Calculated properties

intermetallic Mo2MnFe (space group No. 123) | DFT-LDA | net moment 0.48 μB per atom
potassium lithium tantalum oxide (KLiTa2O6) (space group No. 25), +1.6% uniaxial strain parallel to [010] | DFT-LDA | theoretical smallest direct gap 2.140 eV
lanthanum yttrium oxide (La3YO6) (space group No. 6), -1.5% equibiaxial strain in (001) | DFT (PBEsol) | energy relative to the unstrained cell 2.753 meV/atom | mean in-plane stress, positive in tension -1.837 GPa
niobium molybdenum nitride (NbMoN2) (space group No. 156), at a pressure of 4 GPa | DFT (PBE) | change in volume -1.777 %